Simulation summary

formula, symmetry, functional, result
Rb4P21I, Cmcm, r²SCAN+rVV10, C11 87.8 GPa; C12 11.1 GPa; C13 8.4 GPa; C22 20.2 GPa; C23 3.9 GPa; C33 62.2 GPa
D03 Mg3Tb, -, r²SCAN, C11 63.5 GPa; C12 32.5 GPa; C44 46.5 GPa